crystal; system; method; remark; computed E_g of the thin slab before reaction, surface states included [eV]; highest occupied level of the slab relative to the vacuum level before reaction [eV]; lowest unoccupied level of the slab relative to the vacuum level before reaction [eV]; computed thin-slab band gap including surface states at the transition state [eV]; computed electronic band gap of the product-adsorbed thin slab, with surface states included [eV]
(2×1) Ge(100) with one bromine atom chemisorbed on each atom of the surface dimers; etch step (*Ge)2(*GeBr)GeBr + HBr(g) → (*Ge)2GeBr2 + *GeHBr (HBr breaking the Ge-Ge dimer bond), 1.28 nm² cell; HSE06-D3(BJ)//r2SCAN+rVV10; its k-points omit Γ, so the gap may be too wide; 1.64; -6.29; -4.66; 1.20; 1.62